Within DFT-PBEsol, AgSe (F-43m) is found to have an electronic density of states near the Fermi level (within about 0.2 eV) of 0.852 states/eV per atom and a ⟨v_F⟩ of 5.253 10⁵ m/s. Within r2SCAN+SOC, B1 yttrium monoselenide (+1.2% isotropic strain within the (001) plane) is found to have an electronic density of states near the Fermi level (within about 0.2 eV) of 0.503 states/eV per atom, a ⟨v_F⟩ of 8.311 10⁵ m/s, a strain energy per atom of 4.338 meV per atom and a mean in-plane normal stress in the tension-positive convention of 2.445 GPa. CdAl2SnO6 (P-6m2) was studied in DFT-r2SCAN, where its electronic density of states near the Fermi level (within about 0.2 eV) equals 0.101 states/eV per atom. Within DFT-r2SCAN, Zr3Se (P6322) is found to have an electronic density of states near the Fermi level (within about 0.2 eV) of 0.641 states/eV per atom. PbSi3 (R3m) (lattice fixed to that of SnSi3) was studied in DFT-r2SCAN, where its electronic density of states near the Fermi level (within about 0.2 eV) equals 0.072 states/eV per atom. PtPdNi2 (Cm) (FM) was studied in LAK, where its electronic density of states near the Fermi level (within about 0.2 eV) equals 0.622 states/eV per atom, its ⟨v_F⟩ equals 3.896 10⁵ m/s, its degree of spin polarisation around E_F equals -62.01 % and its maximum local spin moment equals 1.051 μB. Within DFT-PBE, MnCoNi6 (P4/mmm) (+4.5% biaxial strain in the (001) plane) is found to have an electronic density of states near the Fermi level (within about 0.2 eV) of 1.244 states/eV per atom, a degree of spin polarisation around E_F of -69.03 %, a maximum local spin moment of 3.378 μB, a strain energy per atom of 29.66 meV per atom and a mean in-plane normal stress in the tension-positive convention of 8.214 GPa. HfNiSi2 (Pmn21) (+0.75% biaxial strain in the (001) plane) was studied in DFT-PBEsol, where its electronic density of states near the Fermi level (within about 0.2 eV) equals 0.294 states/eV per atom, its strain energy per atom equals 1.545 meV per atom and its mean in-plane normal stress in the tension-positive convention equals 2.309 GPa.